r2SCAN meta-GGA gives a vacant Ge site near the boundary between GeO2 and a Ge(001) substrate (interface 1, 2.1 Å deep in Ge, site with Ge coordination number 4, μ_e at the VBM of Ge, Ge as the atomic reservoir) (remark: one site in one model; not converged with the cell's size; not checked against measurements) a formation energy (charge -3) of 2.99 eV.
HSE06 hybrid DFT predicts that a Si vacancy near the SiO2/relaxed Si0.25Ge0.75(001) interface (1.0 Å into the Si0.25Ge0.75 from interface 1, at a site bonded to 1 Ge + 1 O + 2 Si, Fermi level at the VBM of Si0.25Ge0.75, against Si) (remark: one site in one model; includes a wider rearrangement of the stack; its rebonding leaves an atom further out short of a bond; not checked against measurements) has a formation energy (charge +1) of 2.90 eV.
optB88-vdW//rev-vdW-DF2 predicts that ZrCp2Cl adsorbed on Si-terminated ZrSi2(021) (axes c < a < b) (remark: the same calculation in rev-vdW-DF2 missed its lab check) has a formation energy (against Zr(s), CH4(g), HCl(g) and H2(g)) of 6.51 eV.
r²SCAN+rVV10//rev-vdW-DF2 predicts that NH on the Si-terminated (111) surface of CoSi2 precovered with 9.9 N/nm² (surface cell area 1.12 nm²) (remark: the same calculation in rev-vdW-DF2 missed its lab check on clean surfaces; the surface itself rearranges; the layer rearranges into a higher form than its reference, and a lower one may exist; may include a further rebuilding of the surface) has a formation energy (against NH3(g) and H2(g)) of -0.91 eV and a change in adsorption energy from the clean surface (positive if weaker) of -1.33 eV.
HISS gives an O vacancy near the interface of amorphous ZrO2 on amorphous SiO2 (4.0 Å into the amorphous ZrO2 from interface 2, at a site bonded to 3 Zr, Fermi level at the VBM of amorphous ZrO2, against O2 molecules) (remark: one site in one model; a nearby site is lower; a lower state of another sort isn't counted; a lower structure may be missing; not checked against measurements) a formation energy (charge +2) of -1.23 eV.
HSE06 (relaxed in HSE06) predicts that Cl at an interstitial site in amorphous In-Ga-Zn oxide (In:Ga:Zn = 1:4:1 at. ratio) (at a site where it rests at charge -1 as a chloride ion, with Cl bonded to Zn at 2.50 Å, In at 2.60 Å, Zn at 2.66 Å, Fermi level at the conduction band minimum, against ½Cl2) (remark: a learned potential made the glass; not checked against measurements; one site in one model) has a formation energy (charge -1) of -1.06 eV.
RPBE//rev-vdW-DF2 gives cyclo[CCCH2CH2CH(O)CCHCH]* on Ir(100) (remark: the same calculation in rev-vdW-DF2 missed its lab check) a formation energy (against H2O(g), CH4(g) and H2(g)) of 10.35 eV.
rev-vdW-DF2 gives OH on the (321) surface of molybdenum precovered with 3.6 N(CH3)2 species per nm² (surface cell area 1.11 nm²) (remark: this method missed its lab check on clean surfaces) a formation energy (against H2O(g) and H2(g)) of -1.51 eV and a change in adsorption energy from the clean surface (positive if weaker) of 0.30 eV.
rev-vdW-DF2 predicts that the Si-terminated HfSi(210) slab (bulk axes b < c < a) with adsorbed cyclic C(CH3)CH2CH2CH2CH2 (remark: this method missed its lab check) has a formation energy (against CH4(g) and H2(g)) of 4.09 eV.
rev-vdW-DF2 predicts that adsorbed CHCHCCHO on Rh(100) (remark: this method missed its lab check) has a formation energy (against CH4(g), H2O(g) and H2(g)) of 3.43 eV.
HISS gives interstitial oxygen near the interfaces of SiO2 with the two polar faces of GaN (6.2 Å into the amorphous SiO2 from interface 1, the Ga face, (0001), of GaN against SiO2, bonded to 1 O + 1 Si at charge +1, bonded to 1 Ga + 1 Si at charge -2, Fermi level at the VBM of GaN, against O2 molecules) (remark: one site in one model; not checked against measurements) a formation energy (charge 0) of 1.69 eV.
r2SCAN meta-GGA gives an O vacancy near the interface of Al2O3/SiO2 on Si(001) (0.0 Å into the amorphous SiO2 from interface 4, the lower (001) face of Si against SiO2, at a site bonded to 2 Si, Fermi level at the VBM of Si, against O2 molecules) (remark: one site in one model; not checked against measurements) a formation energy (charge 0) of 4.68 eV.